Calculated properties

| compound | system | functional | remark | result |
|---|---|---|---|---|
| S-decorated O vacancy near the interface of amorphous Al₂O₃ on amorphous In₃GaZn₂O₈ | in the amorphous In₃GaZn₂O₈, 0.4 Å away from interface 1 | DFT-r2SCAN | one site in one model; a metastable level in HSE06; the glass itself may hold the carrier; the passivant doesn't stay bonded at the defect; includes a wider rearrangement of the stack; an unsure charge correction; its depth differs with its charge; the same calculation in HSE06 missed its lab check | transition level above valence band of amorphous In3GaZn2O8 (+6/+5) 1.18 eV |
| interstitial F near the a-HfO₂/a-In₃GaZn₂O₈ interface | depth of 0.6 Å in amorphous HfO₂ from interface 2, 1 Hf neighbor(s) in charge state +1, 2 Hf neighbor(s) in charge state -1 | DFT-HSE06 | one site in one model; includes a wider rearrangement of the stack; involves a charge at which the stack's own anions bond to each other; not converged with the cell's size; this method missed its lab check | transition level above valence band of amorphous In3GaZn2O8 (+1/-1) 1.33 eV; transition level below conduction band of amorphous In3GaZn2O8 (+1/-1) 0.93 eV; transition level above valence band of amorphous HfO2 (+1/-1) 1.29 eV; transition level below conduction band of amorphous HfO2 (+1/-1) 4.27 eV |